When MgPd₆Ga₈(0001) surface (space group R3̄, rhombohedral) (thickness t = 10.3 Å) is calculated with HSE06 (remark: doubtful: it includes the strain energy of another functional's geometry), the surface energy is 1.2 J/m². When the (0001) surface of IrZn2Ge (space group P63/mmc) (8.2 Å film) is calculated with rev-vdW-DF2 (remark: doubtful: it includes the strain energy of another functional's geometry), the surface energy is 1.3 J/m². When RuIrCuAl(110) surface (space group P4mm, tetragonal) (thickness t = 6.1 Å) is calculated with MACE-MPA-0 (machine-learned potential), the surface energy is 2.0 J/m². When alpha-lithia(110) surface (thickness t = 8.1 Å) is calculated with SCAN (remark: doubtful: it includes the strain energy of another functional's geometry), the surface energy is 1.1 J/m². We ran HSE06 on the (10-10) surface of CaZnIn (space group P-62m) (6.3 Å film) (remark: doubtful: it includes the strain energy of another functional's geometry) and found that its surface energy is 0.8 J/m². We ran r2SCAN+rVV10 on MnRuIrGe(110) surface (space group F4̄3m, cubic) (thickness t = 8.5 Å) and found that its surface energy is 2.2 J/m². When Fe₃Co₃Pt₂Ni₂(110) surface (space group P4mm, tetragonal) (thickness t = 5.9 Å) is calculated with PBEsol, the surface energy is 2.5 J/m². We ran PBEsol on Pb₃Sn₃S₂Se₄(101̄0) surface (space group P3̄m1, trigonal) (thickness t = 10.9 Å) and found that its surface energy is 0.4 J/m². When Ti₅WGe₂Si₂(100) surface (space group Cmmm, orthorhombic) (thickness t = 5.3 Å) is calculated with PET-OMAD-S (machine-learned potential), the surface energy is 2.0 J/m². When the (001) surface of LaAs₂ (lanthanum diarsenide) (space group P2₁/c, monoclinic) (thickness t = 15.2 Å) is calculated with LDA, the surface energy is 1.2 J/m². When the (101) surface of Fe2IrAl3 (space group P4/mmm) (11.0 Å film) is calculated with r²SCAN (remark: doubtful: it includes the strain energy of another functional's geometry), the surface energy is 2.1 J/m². We ran HSE06 on MgTiN₂(112̄0) surface (space group R3̄m, rhombohedral) (thickness t = 10.5 Å) and found that its surface energy is 2.6 J/m². When Ti₄SnBiN₂(112̄0) surface (space group P6̄m2, hexagonal) (thickness t = 6.4 Å) is calculated with HSE06 (remark: doubtful: it includes the strain energy of another functional's geometry), the surface energy is 1.3 J/m². When the (110) surface of NiCuTe (space group F-43m) (10.2 Å film) is calculated with OFR2 (remark: doubtful: it includes the strain energy of another functional's geometry), the surface energy is 0.8 J/m². When the (11-20) surface of HgSnSe (space group P3m1) (4.1 Å film) is calculated with PBEsol, the surface energy is 0.3 J/m². When LaPd₂Sn₂(010) surface (space group C2/m, monoclinic) (thickness t = 3.4 Å) is calculated with HSE06 (remark: doubtful: it includes the strain energy of another functional's geometry), the surface energy is 1.3 J/m².